DFT results

Formula & Space group & measured & Theory & Result \\
\hline
MnCrO4 & I41md & Mn0.5Cr0.5O2 (alloy, orthorhombically distorted rutile, CaCl2 type, Pnnm): saturation moment per atom 0.107 μB & r2SCAN & highest magnetic moment on any atom 2.53 Bohr magnetons; magnetisation μ0M 1.04 T; Fermi-level spin polarization magnitude 100 % \\
HfCs2F6 & P-3m1 & - & HSE06 & calculated direct band gap 9.68 eV \\